With r2SCAN+rVV10, we obtain for Fr₂Zn₂Se₃ [C2/m] an electrons per atom (filled shells, Zn 3d) of 10, a band centre from the valence band top (filled shells, Zn 3d) of -6.75 eV, an electrons per atom (filled shells, Se 4p) of 5.3 and a band centre from the valence band top (filled shells, Se 4p) of -2.10 eV.